Simulation summary

Compound; Case; Method; Remark; E_f,eff (300 °C, stoichiometric bulk reference) [eV]
vacancy on the Nb sublattice at the Nb/Si-terminated (11-20) facet of NbSi2 (C40); unreconstructed surface, lowest-energy termination; DFT-r2SCAN; "not checked against measurements; this ideal face wouldn't be stable in equilibrium"; 0.32